Calculated properties

According to PBE, ScTi2Fe2Si3 (Cmcm, #63) has an atomic volume of 14.4 Å^3/atom.
According to r2SCAN, Cs8Te3 (Pmmm, #47) has an atomic volume of 68.3 Å^3/atom.
According to r2SCAN, EuCdO2 (R-3m, #166) has an atomic volume of 14.9 Å^3/atom.
According to r2SCAN, Ca3Al4B12 (I4/mmm, #139) has an atomic volume of 12.8 Å^3/atom.